Computed values

clean GaAs(110) surface after uptake of 1.5 Br atoms/nm², cell area 1.35 nm²
functional: r2SCAN+rVV10
mean net atomic charge (Bader) before modification, surface As that gains 1 added Br neighbors: -0.63 e
mean Bader charge of surface As bonded to 1 added Br, after modification: -0.21 e
avg. As-Ga back bond length, surface before modification, intact bonds, surface As with 1 added Br: 2.435 Å
final mean length of surviving As–Ga back bonds at surface As coordinated by 1 added Br: 2.487 Å

Bi₃SbTe₆ (space group R3̄m), Au in an interstitial position, ordered alloy, elemental reference states for all atomic chemical potentials
functional: HSE
remark: a lower state may be missing; not checked against measurements
formation energy ΔE_f with the Fermi level at the center of the bandgap: 0.69 eV
q minimizing the formation energy E_f(q) at E_F = E_g/2 above the VBM: 1 e
E_f(q = +1, E_F = E_VBM): 0.33 eV
E_f(q = -1, E_F = E_VBM): 1.71 eV